crystal	symmetry	system	functional	remark	surface energy [J/m2]	experiment
cubic SrB6 (strontium hexaboride)	#221	(110) facet, 5.9 Å thick film	PBE+D3(BJ)	doubtful: it includes the strain energy of another functional's geometry	3.12	-
TiVMnFe	P4mm	(110) surface, 4.1 Å film	AM05	doubtful: it includes the strain energy of another functional's geometry	3.07	-
FeB-type titanium monosilicide	#62	(001) facet, 12.3 Å thick film	LDA	-	2.87	-
delafossite AuAlO2	#166	(11-20) facet, 8.7 Å thick film	PBEsol	-	1.40	-
tetragonal FeCo4	#139	(110) facet, 7.1 Å thick film	SevenNet-0 (machine-learned potential)	-	2.28	-
cubic In (indium)	#229	(001) facet, 11.2 Å thick film	r2SCAN	-	0.43	In (I4/mmm): mean surface energy 0.63 J/m² (generally measured just below melting point)
tetragonal LaSi2TaO8	#119	(100) facet, 3.4 Å thick film	PBE	doubtful: it includes the strain energy of another functional's geometry	0.77	-
orthorhombic ZrGeO4 (zirconium germanate)	#65	(100) facet, 6.5 Å thick film	PBEsol	-	0.72	-
rhombohedral CoPt2NiSi2	#160	(11-20) facet, 7.7 Å thick film	MACE-MPA-0 (machine-learned potential)	-	1.66	-
rhombohedral CdZnSeTe	#160	(11-20) facet, 10.5 Å thick film	PET-OMat-S (machine-learned potential)	-	0.11	-
orthorhombic Ru2PSb	#31	(100) facet, 4.7 Å thick film	MACE-MPA-0 (machine-learned potential)	-	1.25	-
orthorhombic Rh2GeSi	#31	(100) facet, 9.6 Å thick film	PET-OMat-S (machine-learned potential)	-	1.46	-
orthorhombic TiCuAl4	#38	(010) facet, 3.9 Å thick film	EAM (force field)	-	1.19	-
orthorhombic TiW	#65	(100) facet, 7.8 Å thick film	LDA	-	2.98	-
antifluorite Be2B	Fm-3m	(311) surface, 11.0 Å film	PBEsol+D3(BJ)	doubtful: it includes the strain energy of another functional's geometry	3.72	-
Ca2P	R-3m	(11-20) surface, 10.4 Å film	r2SCAN	doubtful: it includes the strain energy of another functional's geometry	0.71	-
rhombohedral Li4Ag2InBi	#160	(11-20) facet, 4.6 Å thick film	PBEsol	-	0.66	-
WZ indium phosphide	-	(10-10) facet, 3.6 Å thick film	PBEsol	-	0.50	InP (F-43m): surface energy 0.86 J/m² (single crystal, (110) face, indentation bend fracture)
wurtzite cadmium telluride	#186	(10-10) facet, 11.9 Å thick film	PBE+D3(BJ)	doubtful: it includes the strain energy of another functional's geometry	0.34	-
monoclinic In2GaAl2As5	#8	(010) facet, 6.2 Å thick film	PBEsol	-	0.70	-
Cu	Fm-3m	(001) surface, 16.3 Å film	PET-OMat-S (machine-learned potential)	-	1.60	Cu (fcc, Fm-3m): mean surface energy 1.75 J/m²
orthorhombic TiMo	#65	(100) facet, 11.1 Å thick film	PET-MAD-S 1.6 (machine-learned potential)	-	2.70	-
cubic PdSi (palladium monosilicide)	#198	(001) facet, 7.3 Å thick film	PBE	-	0.58	-
trigonal GaAl3N3P	#156	(11-20) facet, 6.6 Å thick film	revPBE	doubtful: it includes the strain energy of another functional's geometry	0.87	-